SiGe [Pnnm] / r²SCAN / calculated smallest direct gap 0.719 eV
Pt5InGa [P4/mmm, tetragonal] / AM05 / density of states within about 0.2 eV of the Fermi level 0.709 states/eV per atom
HgB2C8N8 [P-3m1] / optPBE-vdW / volume 16.9 Å³ per atom
Mg2SnGeN4 [Pmn21, orthorhombic] / DFT-LDA / calculated band gap 1.50 eV
Y2Cu2Sn2Se5S [P1] / GGA-PBEsol / shear modulus (Hill average) 23.36 GPa / Young's modulus (Hill average) 59.33 GPa / highest zone-centre vibration of the computed cell 257.2 cm⁻¹ / energy of mixing from YCuSnS3 and YCuSnSe3 in the Ama2 structure 0.847 meV/atom / Poisson's ratio (Hill average) 0.270 / longitudinal speed of sound in a polycrystal 3.527 km/s
B19 MoPt / HISS / density of states within about 0.2 eV of the Fermi level 0.343 states/eV per atom / mean Fermi velocity 6.641 10⁵ m/s
LuCoIrGe2 [I-4m2, tetragonal] / r²SCAN (remark: without LO-TO splitting) / highest zone-center phonon frequency 303 cm⁻¹
Si [Ia-3, cubic], +3% strain applied along the [001] axis / MACE-MPA-0 (machine-learned potential) / energy relative to the unstrained cell 5.857 meV/atom / uniaxial stress, positive in tension 3.435 GPa
Sn2CuIn [P4/mmm, tetragonal] / GGA-PBEsol / lowest optical phonon at the zone centre (negative if imaginary) -50.13 cm⁻¹
Sn2SiC [P3m1], +2% uniaxial strain along [0001] / GGA-PBEsol / lowest optical phonon at the zone centre (negative if imaginary) 56.08 cm⁻¹
PbZn4S4Te [R3m, rhombohedral] / GGA-PBEsol / density of states within about 0.2 eV of the Fermi level 0.147 states/eV per atom
Hf2GaSb3 [P-4m2, tetragonal] / PET-OMAD-S (machine-learned potential) (remark: without LO-TO splitting) / highest zone-center phonon frequency 197 cm⁻¹